a-GaZnO (Ga:Zn = 1:5), H atom (neighbours Zn at 1.65 Å (which has 2 O), Zn at 1.79 Å (3 O); nearest O at 2.67 and 2.68 Å) at an O vacancy holding one H (charge 0; as H on metal; the missing O was bonded to 1 Ga and 3 Zn; nearest metals Zn at 1.6 Å, Ga at 1.9 Å, Zn at 2.3 Å, Zn at 2.3 Å and Ga at 3.2 Å); HSE06 on r²SCAN geometries (remark: a learned potential made the glass; it may ionize in a larger cell; this form is never the stable one in HSE06); net s spin on the atom (in its PAW sphere): 0.052 electrons
amorphous In-Ga-Zn oxide (In:Ga:Zn = 1:1:2), Zn atom (neighbours O at 1.90, 1.92 and 2.05 Å; nearest metal Zn at 2.88 Å; 2.09 Å from the defect) at an O vacancy with one H 4.0 Å away (charge 0; as H on metal; the missing O was bonded to 2 In and 2 Zn; the metals nearest to the vacant site are Ga at 1.8 Å, In at 2.0 Å, Zn at 2.1 Å, Zn at 2.8 Å and Zn at 3.3 Å); DFT (r2SCAN) (remark: a learned potential made the glass; this form is never the stable one in HSE06); net s spin on the atom (in its PAW sphere): 0.007 electrons; net p spin on the atom (in its PAW sphere): 0.020 electrons; net d spin on the atom (in its PAW sphere): 0.018 electrons
amorphous 1:3:2 indium-gallium-zinc oxide, O atom (neighbours Ga at 1.85 Å (which has 4 O), Ga at 1.90 Å (3 O), In at 2.16 Å (5 O), Zn at 2.40 Å (5 O); 3.81 Å from the defect) at an O vacancy holding one H (charge 0; as H on metal; the missing O was bonded to 2 Ga and 1 Zn; nearest metals Ga at 2.0 Å, Zn at 2.0 Å, Ga at 2.1 Å, Ga at 3.4 Å and Zn at 3.9 Å); HSE06 on r²SCAN geometries (remark: a learned potential made the glass; this form is never the stable one in HSE06); net s spin on the atom (in its PAW sphere): 0.007 electrons; net p spin on the atom (in its PAW sphere): 0.045 electrons
amorphous Ga-Zn oxide (Ga:Zn = 1:2), Ga atom (neighbours O at 1.82, 1.83 and 1.84 Å; H at 1.70 Å; nearest metal Zn at 3.03 Å; 1.7 Å from the defect) at an O vacancy holding one H (charge 0; as H on metal; the missing O was bonded to 2 Ga and 1 Zn; nearest metals Zn at 1.6 Å, Ga at 1.9 Å, Ga at 2.1 Å, Zn at 3.1 Å and Zn at 3.5 Å); LAK on r²SCAN geometries (remark: a learned potential made the glass; this form is never the stable one in HSE06); net s spin on the atom (in its PAW sphere): 0.006 electrons; net p spin on the atom (in its PAW sphere): 0.009 electrons; net d spin on the atom (in its PAW sphere): 0.004 electrons